DFT results

amorphous Ga-Zn mixed oxide with a molar Ga-to-Zn ratio of 1:5, Zn atom (bonded to 5 O; to 4 O without the defect; 2.65 Å from the defect) at interstitial H (charge -1; as a hydroxyl; nearest metals Ga at 2.3 Å, Zn at 2.6 Å, Zn at 2.7 Å, Ga at 2.7 Å and Ga at 3.4 Å) by LAK on r2SCAN geometries (remark: such values missed their lab check; a learned potential made the glass; metals trap two of the electrons, and in HSE06 such forms are almost never as stable as charge +1) => ⁶⁷Zn quadrupolar coupling constant C_Q -15.5 MHz